Simulation summary

r²SCAN+U gives Cu2BeO3 [Cmc21, No. 36] a ρ_calc of 5.40 g cm⁻³ and a decomposition energy ΔEd (compound minus competing phases) of 174 meV/atom.
r²SCAN+rVV10 gives BiIr2O7 [P21/c, No. 14] a ρ_calc of 10.07 g cm⁻³, a decomposition energy ΔEd (compound minus competing phases) of 71 meV/atom, a crystal binding energy relative to isolated atoms of 4.66 eV/atom and an electronic density of states at the Fermi level N(EF) of 0.40 per eV per atom.
DFT (r2SCAN) gives Ba2La2NiAs4 [P2/m, No. 10] a ρ_calc of 5.69 g cm⁻³, a decomposition energy ΔEd (compound minus competing phases) of 85 meV/atom, a crystal binding energy relative to isolated atoms of 4.44 eV/atom and an electronic density of states at the Fermi level N(EF) of 0.14 per eV per atom.
r²SCAN+U+rVV10 gives Ga2SnVO4 [P1, No. 1] a ρ_calc of 5.81 g cm⁻³, a decomposition energy ΔEd (compound minus competing phases) of 79 meV/atom and an electronic density of states at the Fermi level N(EF) of 0.08 per eV per atom.